Computed values

r²SCAN predicts that N on O's site next to interstitial H in alpha-Al2O3 [R-3c] (charge 0, C1 symmetry, local vibrational mode: the 2nd highest of 3, a bend or wag of H across its bond to N) has a harmonic wavenumber of 1257 cm-1 and a harmonic wavenumber (D in place of the defect's H) of 919 cm-1.
r²SCAN predicts that H in an interstitial position neighboring substitutional Ga in diamond cubic Si (charge 0, Cs symmetry, local vibrational mode: the highest of 2, mainly a stretch of Si-H) (remark: rough, as the stretch pulls hard on its neighbours) has a harmonic wavenumber of 2268 cm-1, a harmonic wavenumber (64-site cell, one k-point) of 2220 cm-1 and a harmonic wavenumber (D in place of the defect's H) of 1619 cm-1.
rev-vdW-DF2 predicts that the band of the bend of SiH bonded to three C (10 modes per cell) at the reacting site before the step Si-H* + HfCl4 → Si-HfCl3* + HCl on (0001)-oriented SiC (4H polytype) with one hydrogen atom bonded to each uppermost silicon atom (A$_{cell}$ = 1.0 nm²) has a harmonic wavenumber (intensity-weighted mean) of 754 cm-1.
RPBE at r2SCAN's lattice predicts that Si on the N site neighboring Mg incorporated on the Si sublattice in β-N$_{4}$Si$_{3}$ (charge -2, C1 but nearly Cs symmetry, local vibrational mode: the 3rd highest of 4 found about its light atoms, mostly of atoms other than the defect's Mg) (remark: further local modes may be missing; may lie within the host's longitudinal optical band) has a harmonic wavenumber of 1168 cm-1.
HSE06 at r2SCAN's lattice gives C incorporated on the O sublattice in alpha-quartz O$_{2}$Si (charge +2, C1 symmetry, local vibrational mode: the only one found about its light atoms, mainly a stretch of O-C) (remark: its lab check passed, but had no case like this; further local modes may be missing) a harmonic wavenumber of 1551 cm-1.
r2SCAN+rVV10 predicts that the band of the Ge-N stretch of N bonded to two C and Ge (mixed with the skeletal bend at N bonded to two C and Ge; one mode per cell) at the reacting site after the step Ge-H* + SiMe3(NMe2) → Ge-NMe2* + SiHMe3 on 2×1-reconstructed (100) face of germanium with one hydrogen atom chemisorbed on every dimer atom (A$_{cell}$ = 1.3 nm²) (remark: the product may have lower forms) has a harmonic wavenumber of 564 cm-1 and a harmonic wavenumber with D in place of H of 515 cm-1.
HSE06 at r2SCAN's lattice predicts that H in an interstitial position in zinc-blende BN (charge +1, Cs symmetry, local vibrational mode: the 2nd highest of 2, a bend or wag of H across its bond to N) has a harmonic wavenumber of 1535 cm-1.
r2SCAN+rVV10 gives a gain peak (mostly the Si-H stretch of SiH bonded to two Ge and Si) in the infrared difference spectrum (after less before, reacting groups only, field normal to the surface, 20 cm-1 line width) of the step SiH4(g) → SiH3* + H* (at the two atoms of one dimer (bare Si and bare Si)) on clean Si0.5Ge0.5(001)-2×1 (A$_{cell}$ = 2.5 nm²) (remark: the product may have lower forms) a harmonic wavenumber of 2154 cm-1.
PBEsol at r2SCAN's lattice predicts that Ba on Hf's site next to C on O's site in monoclinic HfO2 [P21/c] (charge +2, at a 3-fold site of O, C1 symmetry, local vibrational mode: the 2nd highest of 3, mainly a stretch of O-C) (remark: its lab check passed, but had no case like this; the structure may be metastable in r2SCAN) has a harmonic wavenumber of 1167 cm-1.
rev-vdW-DF2 gives the band of the up-and-down vibration of H bonded to three Mo (mixed with the in-plane vibration of H bonded to three Mo; one mode per cell) at the reacting site after the step EtSH → SEt* + H* (EtSH dissociates at a bond to H) on clean (110) surface of molybdenum (A$_{cell}$ = 1.1 nm²) (remark: such values missed their lab check in r2SCAN+rVV10; the product may have lower forms) a harmonic wavenumber of 1224 cm-1.
rev-vdW-DF2 predicts that the band of the umbrella of CH3 bonded to N (3 modes per cell) at the reacting site after the step N-H* + Hf(NEtMe)4 → N-Hf(NEtMe)3* + HNEtMe on AlN(10$\bar{1}$0) passivated with one NH$_{2}$ group on every outermost Al and one H atom on every outermost N (A$_{cell}$ = 0.9 nm²) (remark: the product may have lower forms) has a harmonic wavenumber (intensity-weighted mean) of 1392 cm-1.
ωB97X-D3(BJ) gives gaseous MnOBr⁺ (sextet, rearranged, cation of: bromooxomanganese) a harmonic wavenumber (mode 1 of 3 in ascending order) of 171 cm-1, a harmonic wavenumber (mode 2 of 3 in ascending order) of 624 cm-1 and a harmonic wavenumber (mode 3 of 3 in ascending order) of 651 cm-1.
HSE06 at r2SCAN's lattice predicts that F incorporated on the N sublattice neighboring B incorporated on the Ga sublattice in wurtzite GaN [P6$_{3}$mc] (charge 0, C3v symmetry, local vibrational mode: the highest of 5) has a harmonic wavenumber of 967 cm-1.
rev-vdW-DF2 gives the band of the symmetric Mo-O stretch of O bonded to Mo and Zr (mixed with the skeletal bend at Zr bonded to seven O; one mode per cell) at the reacting site after the step O-H* + MoO2Cl2 → O-MoO2Cl* + HCl on hydroxylated m-ZrO$_{2}$($\bar{1}$11) (4.5 μ-OH per nm²) (A$_{cell}$ = 1.3 nm²) (remark: such values missed their lab check in r2SCAN+rVV10; the product may have lower forms) a harmonic wavenumber of 850 cm-1.
r²SCAN gives a vacant O site neighboring Si incorporated on the Ga sublattice in monoclinic GaInO$_{4}$Zn [P2/m] (Ga and Zn ordered in rows, charge +1, C1 but nearly Cs symmetry, local vibrational mode: the 2nd highest of 4, mainly a stretch of O-Si) (remark: its lab check passed, but had no case like this) a harmonic wavenumber of 877 cm-1, a harmonic wavenumber (³⁰Si in place of ²⁸Si at the defect's Si) of 867 cm-1 and a harmonic wavenumber (¹⁸O in place of ¹⁶O at an O 1.64 Å from the defect's Si) of 850 cm-1.